monoclinic ScGaAl2N4 in #6, zirconium substitutional on scandium, +3% biaxial strain in the (010) plane ({11-20} of the parent hexagonal lattice), 1 in 4 substituted by PBEsol -> lattice constant a 5.293 Å, lattice constant b 3.160 Å, lattice constant c 5.767 Å, mean distance from the doped site to its 4 nearest neighbours 2.105 Å, change in volume per atom 0.026 %
hexagonal SiC (silicon carbide) in #194 by SCAN -> density of states within about 0.2 eV of the Fermi level 0.092 states/eV per atom
Ca2AsP5 in Cm by PET-OMAD-S (machine-learned potential) -> volume 19.8 Å³ per atom
monoclinic ordered Ta0.5Nb0.5Ru3 in #12, neutral tantalum vacancy defect, relative to the pure elements, supercell of 32 atoms by r2SCAN -> formation energy 3.88 eV
orthorhombic In2GaP2As in #44 by PBEsol -> volume 24.4 Å³ per atom
orthorhombic Sc2Pt3Si2 in #55 by MACE-MPA-0 (machine-learned potential) -> formation energy -1.13 eV per atom
rhombohedral ordered W0.5Mo0.5S2 in #160, neutral tungsten vacancy defect, relative to the pure elements, supercell of 24 atoms by PBE (remark: doubtful: it includes the strain energy of another functional's geometry) -> formation energy 6.19 eV
RuAsP in Pmn21, (100) surface, 7.3 Å film by PBEsol -> computed band gap 0.00 eV [observed: bulk RuAsP (phase not stated): optical gap 0.8 eV (298 K, approximate, sintered powder, diffuse reflectance)]